DFT results

VZnHgGa (I4/mmm)
functional: HISS
remark: doubtful: it includes the strain energy of another functional's geometry
energy relative to the Pmmm ordering: 17.16 meV/atom

orthorhombic ordered PbS<sub>0.25</sub>Se<sub>0.25</sub>Te<sub>0.5</sub> (Fmmm)
functional: TPSS
remark: doubtful: it includes the strain energy of another functional's geometry
energy relative to the Pmmm ordering: -34.74 meV/atom

orthorhombic MgSnS<sub>2</sub> (Pmm2)
functional: rSCAN
remark: doubtful: it includes the strain energy of another functional's geometry
energy relative to the Pmmm ordering: 1.957 meV/atom

orthorhombic NiPdIn<sub>2</sub> (Pmmm), P4/mmm order
functional: HSE12s
remark: doubtful: it includes the strain energy of another functional's geometry
energy relative to the Pmmm ordering: 15.60 meV/atom

tetragonal W<sub>2</sub>NiPt (P4/mmm)
functional: MACE-MPA-0 (machine-learned potential)
energy relative to the Pmmm ordering: -1.939 meV/atom

orthorhombic ordered Ta<sub>2.5</sub>Nb<sub>2.5</sub>Mn (Pmm2), Pmm2 order with 41% unlike pairs
functional: OFR2
remark: doubtful: it includes the strain energy of another functional's geometry
energy relative to the Pmmm ordering: -2.654 meV/atom

orthorhombic Ni<sub>2</sub>MnFe (Pmm2)
functional: mBEEF
remark: doubtful: it includes the strain energy of another functional's geometry
energy relative to the Pmmm ordering: 32.65 meV/atom